{"formula": "In2AlAs2Sb", "sg": "Imm2", "xc": "LDA", "formation energy [eV/atom]": -0.2}
{"formula": "rhombohedral AsCo3Mg2", "sg": "R-3m", "xc": "PBEsol", "lowest optical phonon at the zone centre (negative if imaginary) [cm⁻¹]": 131.9}
{"formula": "rhombohedral CuLaPdZn", "sg": "R3m", "case": "-1.2% biaxial strain in the (11-20) plane", "xc": "PBEsol", "density of states within about 0.2 eV of the Fermi level [states/eV per atom]": 0.588, "mean Fermi velocity [10⁵ m/s]": 4.924, "energy relative to the unstrained cell [meV/atom]": 2.099, "mean in-plane stress, positive in tension [GPa]": -1.584}
{"formula": "monoclinic BiLa3O3", "sg": "C2/m", "xc": "r2SCAN+D3(BJ)-ATM", "theoretical band gap [eV]": 0.8}
{"formula": "orthorhombic CoInMoRh5", "sg": "Pmmm", "xc": "PBEsol+SOC", "magnetic moment [μB/atom]": 0.1}
{"formula": "LuSi", "sg": "Cmcm", "xc": "PBEsol", "remark": "doubtful", "mean Fermi velocity [10⁵ m/s]": 5.022}
{"formula": "monoclinic indium(II) selenide", "case": "+2.25% shear strain between [010] and [100]", "xc": "r2SCAN50", "theoretical smallest direct gap [eV]": 4.090, "measured": "unstrained InSe (hexagonal layered): smallest direct gap = 1.4 eV"}
{"formula": "ZrO2", "sg": "P42/nmc", "xc": "PET-OMAD-S (machine-learned potential)", "mean lattice thermal conductivity at 300 K [W/(m K)]": 5.596, "lattice thermal conductivity across the c axis at 300 K [W/(m K)]": 6.162, "lattice thermal conductivity along the c axis at 300 K [W/(m K)]": 4.463, "mean lattice thermal conductivity at 300 K with a single isotope of each element [W/(m K)]": 5.619, "measured": "thermal conductivity = 2.3 W/(m K) (TZP ceramic), thermal conductivity = 2.5 W/(m K) (tetragonal, ceramic, 293 K, Y2O3-stabilised (Y-TZP))"}
{"formula": "tetragonal Al3As2CuS2", "sg": "P-4m2", "xc": "PBEsol", "elastic constant C13 [GPa]": 63.01, "elastic constant C33 [GPa]": 109.3, "elastic constant C44 [GPa]": 46.27, "Poisson's ratio (Hill average)": 0.303, "longitudinal speed of sound in a polycrystal [km/s]": 5.937, "transverse speed of sound in a polycrystal [km/s]": 3.158}
{"formula": "orthorhombic Al2STe2", "sg": "Imm2", "case": "on the lattice of Ga2STe2", "xc": "DD-r2SCANH", "theoretical band gap [eV]": 3.6}
{"formula": "orthorhombic FeLi3Nb3Os2Sn3", "sg": "Imm2", "xc": "HSE06", "formation energy [eV/atom]": -0.3}
{"formula": "tetragonal CuK2RbSe2", "sg": "I4/mmm", "xc": "r2SCAN", "volume [Å³/atom]": 38}